Computed values

| Compound | Symmetry | Case | Theory | Remark | Result | experimental value |
|---|---|---|---|---|---|---|
| KCuVBr5 | #15 | - | hybrid DFT (HSE06) | - | calculated band-gap energy 1.49 eV | - |
| fergusonite LaNbO4 | C2/c | interstitial Nb | r²SCAN with HSE06 band edges | - | (+2/+1) CTL above the VBM 3.59 eV; (+2/+1) CTL below the CBM 1.78 eV; (+1/0) CTL above the VBM 4.30 eV; (+1/0) CTL below the CBM 1.07 eV; (0/-1) CTL above the VBM 4.56 eV; (0/-1) CTL below the CBM 0.81 eV | - |
| PtS | P42/mmc | - | DFT (r2SCAN) | - | hole polaron effective mass 0.85 mₑ | - |
| Ba4Sb6O19 | #197 | La_Ba defect | r²SCAN with HSE06 band edges | further charges may be stable | (+1/0) CTL above the VBM 2.73 eV; (+1/0) CTL below the CBM 0.05 eV | - |
| Mn2Rh3Ir2 | C2/m | - | DFT (r2SCAN) | - | zz component of the Ir electric-field-gradient tensor in its principal axis system 1.30 ×10²¹ V/m²; ηQ(Ir) 0.50 | - |
| ordered PbZr0.8Ti0.2O3 | #8 | conduction electrons | r²SCAN+SOC | - | Seebeck coefficient (1e+18 cm⁻³ doping, 900 K) -677 μV K⁻¹; Seebeck coefficient (1e+19 cm⁻³ doping, 900 K) -479 μV K⁻¹; Seebeck coefficient (1e+20 cm⁻³ doping, 900 K) -285 μV K⁻¹; Seebeck coefficient (1e+21 cm⁻³ doping, 900 K) -111 μV K⁻¹ | - |
| Nb4FeP | #124 | - | r²SCAN+SOC | - | magnetocrystalline anisotropy coefficient -0.62 MJ/m³; E_MCA -0.37 meV per magnetic atom | - |
| Cr2NiRu | #139 | - | r²SCAN+SOC | - | μ_orb of Cr (spins ∥ c) -0.010 μB; Cr orbital moment for magnetization along the a axis -0.009 μB | - |
| Na5MoO4N | #63 | holes | HSE06+SOC | The holes are so heavy that they may hop rather than move in bands, which the calculation assumes | Seebeck coefficient (1e+18 cm⁻³ doping, 600 K) 890 μV K⁻¹; Seebeck coefficient (1e+19 cm⁻³ doping, 600 K) 692 μV K⁻¹; Seebeck coefficient (1e+20 cm⁻³ doping, 600 K) 494 μV K⁻¹; Seebeck coefficient (1e+21 cm⁻³ doping, 600 K) 298 μV K⁻¹ | - |
| Co6Ge2B | Amm2 | - | r²SCAN+SOC | - | magnetocrystalline anisotropy coefficient 0.41 MJ/m³; E_MCA 0.041 meV per magnetic atom | - |
| BaSr2O3 | #71 | K_Ba defect, growth conditions most conducive to defect formation | r²SCAN with HSE06 band edges | - | defect formation energy ΔHD,q (q = 0, EF = EV) 0.55 eV; defect formation energy ΔHD,q (q = -1, EF = EV) 1.21 eV | - |
| Hf3Zr3FeAl2 | #189 | - | r²SCAN+SOC | - | μ_orb of Hf (spins ∥ c) -0.007 μB; μ_orb of Zr (spins ∥ c) -0.007 μB; μ_orb of Fe (spins ∥ c) 0.041 μB; Hf orbital magnetic moment (spin quantization axis along [210]) -0.008 μB; Zr orbital magnetic moment (spin quantization axis along [210]) -0.013 μB; Fe orbital magnetic moment (spin quantization axis along [210]) 0.038 μB | - |
| NaCl-type sodium bromide | - | - | LAK | - | c12 11.5 GPa; c13 11.5 GPa | C12 10.13 GPa (single crystal, 298 K) |
| ordered ZrFeIrGa0.5Al0.5 | #115 | - | DFT (r2SCAN) | - | zz component of the Ir electric-field-gradient tensor in its principal axis system -1.94 ×10²¹ V/m²; ηQ(Ir) 0.31; absolute value of the nuclear quadrupole coupling constant of iridium 38.2 MHz; highest Ir NQR frequency 19.4 MHz | - |
| ScNiIr | #74 | - | DFT (r2SCAN) | - | zz component of the Ir electric-field-gradient tensor in its principal axis system -26.4 ×10²¹ V/m²; ηQ(Ir) 0.26; absolute value of the nuclear quadrupole coupling constant of iridium 521 MHz; highest Ir NQR frequency 263 MHz | - |
| Dy3Co11B4 | #191 | - | DFT (r2SCAN) | - | plasma frequency ωp 2.70 eV; square root of the mean-square Fermi velocity 2.69 ×10⁵ m/s; ρ0λ product 21.2 ×10⁻¹⁶ Ω m²; lowest Drude plasma frequency 2.50 eV; Drude plasma energy (maximum over directions) 3.07 eV; product of resistivity and electron mean free path along the most favourable axis 20.5 ×10⁻¹⁶ Ω m² | - |
| Ti2CrMnIr2Al2 | #115 | - | r²SCAN+SOC | - | μ_orb of Cr (spins ∥ b) 0.035 μB; μ_orb of Ti (spins ∥ c) 0.008 μB; μ_orb of Cr (spins ∥ c) 0.038 μB | - |
| Ag(111) in contact with LiTaO3(11−20) | - | - | r²SCAN+rVV10 | this method failed a lab check: a work of adhesion's change between two substrates | work of interfacial separation per unit area 0.49 J/m2; min(W_sep, 2γ_metal) 0.49 J/m2; Young–Dupré contact angle 127 deg | - |
| rhombohedral BaSnF6(11-20)/rhombohedral Sb2TeSe2(0001) junction | - | - | r²SCAN+rVV10 | - | potential step due to the interface dipole 0.18 eV | - |
| Cs2BiF6 | Fm-3m | - | DFT (r2SCAN) | - | calculated band-gap energy 0.56 eV | - |
| Sc6FeIr5 | #71 | - | DFT (r2SCAN) | - | total magnetic moment per atom 0.00 μB/atom | - |
| Zr3Cu2Au | P4mm | 197Au Mössbauer spectrum | DFT (r2SCAN) | - | gold quadrupole splitting Δ -0.85 mm/s; zz component of the Au electric-field-gradient tensor in its principal axis system -8.05 ×10²¹ V/m²; ηQ(Au) 0.00 | - |
| P3121 GeO2(10-11) on I23 Bi12GeO20(100) | - | - | r²SCAN+rVV10 | - | interface separation energy 1.11 J/m2; potential step due to the interface dipole 1.03 eV | - |
| a-Sb21Se79 (at.%) | - | - | r²SCAN+rVV10 | - | site-averaged Sb Born charge 2.66 e; site-averaged Se Born charge -0.70 e | - |
| Fe3Rh3Pt2 | #47 | - | r²SCAN+SOC | - | anisotropy field Ba 17 T | - |
| Bi(HSeO3)(SeO3) | #9 | - | r²SCAN+rVV10 and r²SCAN | - | Fröhlich electron-phonon coupling parameter for holes 8.02 | - |
| aurous iodide | #138 | - | HSE06+SOC | - | undoped Seebeck coefficient at 900 K in the density-of-states scattering model 906 μV K⁻¹ | - |
| Pd5Pt5Au2 | #2 | 197Au Mössbauer resonance | DFT (r2SCAN) | - | gold quadrupole splitting Δ -0.20 mm/s; zz component of the Au electric-field-gradient tensor in its principal axis system -1.66 ×10²¹ V/m²; ηQ(Au) 0.83 | - |
| Sr2RhZrO6 | #2 | - | DFT (r2SCAN) | - | spin wave stiffness parameter Dsw 667 meV Å²; exchange stiffness constant 2.1 pJ/m | - |
| Co2Ti3W(PO4)6 | #146 | - | r²SCAN+U shifted to the HSE06 gap | - | direct absorption coefficient at 589 nm 3.7 per μm | - |
| ScCo2Ga | #123 | - | DFT (r2SCAN) | The state that began with all its spins parallel has moments of quite other sizes, and lies 42 meV per spin above this order in r2SCAN, which is far less than in the model. So its spins don't follow the model, and none of these values can be relied on | Weiss temperature -38 K; magnon velocity (minimum) 140 km/s | - |
| Sn5Te6 | #166 | - | r²SCAN+rVV10 | - | lowest plasmon excitation energy 15.09 eV; width of the photon-energy range with hyperbolic dispersion 0.00 eV | - |